Calculated properties

1. Tl4Mo5O17 (P-1, #2): r2SCAN mean Bader basin volume (Tl) 29.3 Å³, mean Bader basin volume (Mo) 9.6 Å³, mean Bader basin volume (O) 15.4 Å³
2. Ca6Sb3O2 (I4/mmm): r2SCAN+rVV10 mean Bader basin volume (Ca) 14.1 Å³, mean Bader basin volume (Sb) 51.4 Å³, mean Bader basin volume (O) 17.5 Å³
3. Ba4Au3Br (Cmmm, #65): r2SCAN mean Bader basin volume (Ba) 30.6 Å³, mean Bader basin volume (Au) 46.1 Å³, mean Bader basin volume (Br) 41.9 Å³
4. Ca3YHf2As6 (C2/m, #12): r2SCAN mean Bader basin volume (Ca) 13.8 Å³, mean Bader basin volume (Y) 15.2 Å³, mean Bader basin volume (Hf) 14.5 Å³, mean Bader basin volume (As) 33.1 Å³
5. CsHSO4 (P21/c): r2SCAN mean Bader basin volume (Cs) 36.0 Å³, mean Bader basin volume (H) 1.3 Å³, mean Bader basin volume (S) 3.8 Å³, mean Bader basin volume (O) 18.0 Å³
6. Ba3Mg2Au4Zn2 (P-3m1, #164): r2SCAN mean Bader basin volume (Ba) 28.4 Å³, mean Bader basin volume (Mg) 9.3 Å³, mean Bader basin volume (Au) 40.3 Å³, mean Bader basin volume (Zn) 21.7 Å³
7. RuPt6Zn (P4/mmm): r2SCAN mean Bader basin volume (Ru) 13.1 Å³, mean Bader basin volume (Pt) 16.1 Å³, mean Bader basin volume (Zn) 9.9 Å³
8. Ba2Pd6CuSi (C2/m, #12): r2SCAN mean Bader basin volume (Ba) 25.5 Å³, mean Bader basin volume (Pd) 21.6 Å³, mean Bader basin volume (Cu) 16.3 Å³, mean Bader basin volume (Si) 12.8 Å³